First-principles data

r2SCAN+rVV10 run on amorphous SiO2 of low density, one CH4 molecule, at one cell's lowest site, centred 3.25 Å from the nearest atom of the undisturbed glass, closest contact H to O 2.67 Å, at rest (remark: the glass is a bond-switching model) finished: 7th highest harmonic vibrational wavenumber of the guest in the rigid glass = 1320 cm^-1, 8th highest harmonic vibrational wavenumber of the guest in the rigid glass = 1320 cm^-1, 9th highest harmonic vibrational wavenumber of the guest in the rigid glass = 1310 cm^-1, 10th highest harmonic vibrational wavenumber of the guest in the rigid glass = 190 cm^-1, 11th highest harmonic vibrational wavenumber of the guest in the rigid glass = 130 cm^-1, 12th highest harmonic vibrational wavenumber of the guest in the rigid glass = 100 cm^-1